GGA-PBE run on TaPt2 (I4/mmm), no spin finished: heat of formation = -0.75 eV atom⁻¹
r²SCAN+rVV10 run on CoVCl₄ (No. 63) finished: heat of formation = -1.36 eV atom⁻¹
r²SCAN+U run on GdU₂O₆ (No. 44) finished: magnetic moment = 0.00 μB/atom
r²SCAN run on Sc₂FeAlSi (No. 12) finished: maximum local moment m_max = 2.43 μ_B, magnetic energy difference ΔE = E_other − EFM (lowest-energy other order) = -9 meV per magnetic atom
r²SCAN run on LaCo2Si3 (Cmcm) finished: elastic shear modulus = 82 GPa, E = 210 GPa
GGA-PBE run on KV2O4 (C2/m) finished: heat of formation = -2.23 eV atom⁻¹
r²SCAN run on Cu₂ZnSnS₄ (No. 6) finished: elastic shear modulus = 24 GPa, E = 66 GPa
r²SCAN run on Cu₂As₂O₇ (No. 12) finished: heat of formation = -1.09 eV atom⁻¹
r²SCAN run on ThGeO₄ (No. 141) finished: heat of formation = -3.02 eV atom⁻¹
r²SCAN run on Lu₂Ti₂O₅Se₂ (No. 139) finished: heat of formation = -3.06 eV atom⁻¹
PBEsol+DMFT at 600 K, paramagnetic run on Ca2MnTe3 (P-3m1), double counting: following, kelvin: 600 finished: PM-state E_gap (DMFT) = 1.9 eV, largest long-time local moment (z component, paramagnetic DMFT) = 4.8 μ_B, largest equal-time local moment ⟨m_z²⟩^(1/2) from dynamical mean-field theory (DMFT) = 4.85 μ_B
r²SCAN+rVV10 run on Pb₅Ta₂O₈I₄ (No. 1) finished: decomposition energy (negative if stable) = 51 meV/atom
PBEsol+DMFT at 600 K run on Al₂CrO₄ (No. 141), double counting: following, kelvin: 600 finished: share of the density of states projected onto magnetic ions at the poorer gap edge in dynamical mean-field theory (0 if there is no gap or a wide band sets it) = 82 %, average long-lived magnetic moment of the Cr atoms from DMFT = 3.9 μ_B
r²SCAN run on CaLaSi (No. 139) finished: V/N = 29.1 A^3/atom
r²SCAN run on CuFeVS₄ (No. 112) finished: V/N = 22.4 A^3/atom
r²SCAN run on Ba₄PbBiO₈ (No. 12) finished: calculated density = 7.16 g/cm3, decomposition energy (negative if stable) = 2 meV/atom, atomisation energy per atom = 4.79 eV atom⁻¹, D(EF) = 0.12 per eV per atom